Calculated properties

crystal  symmetry  case  theory  remark  result  experimental value
tetragonal Ni₂B  I4/mcm  -  r2SCAN meta-GGA  -  density 8.32 g/cm³; energy above competing phases -21 meV/atom; cohesive energy 5.43 eV/atom; states at Fermi level 0.57 per eV per atom  density = 7.9 g/cm³ (CuAl2 type)
TiN(001) + 3 Al − 1 N (structure 376465)  -  -  Ours   (PBEsol)  -  energy from the start 1.68 eV  -
WTeSe  P-3m1  (0001) surface  r²SCAN+rVV10  -  ionisation energy by the slab's functional 5.06 eV; electron affinity by the slab's functional 4.25 eV  -
GaP incorporating 25% GaAs and 10^17.25 beryllium atoms per cm³, grown at 800 °C with anion share 0.4 under a hydrogen pressure of 10^−1 bar and subsequently heat-treated at 475 °C  -  -  VASP (PBEsol with hybrid band edges)  in holes, at the solubility limit  log10 of the doping limit per cm³ 19.21  -
cubic Al₇Cu₁₆Ca₆  Fm3̄m  -  r2SCAN meta-GGA  -  formation energy -0.24 eV/atom  -
orthorhombic Al₂SrS₄  Cccm  -  HSE06 hybrid DFT  -  calculated least direct gap 5.02 eV  -
orthorhombic NaGe₂N₃  Cmc2₁  H in an interstitial position (Hᵢ)  r²SCAN, against HSE06's band edges  -  interstitial hydrogen's donor level below the conduction-band bottom 0.51 eV; defect's acceptor level, above the valence-band top 3.50 eV; defect's deepest level, from the nearer band edge 0.51 eV  -
rhombohedral Ti₃As₂S₆  R3̄m  -  r²SCAN+rVV10  -  density 3.57 g/cm³; energy above competing phases 10 meV/atom; cohesive energy 4.81 eV/atom; states at Fermi level 0.12 per eV per atom  -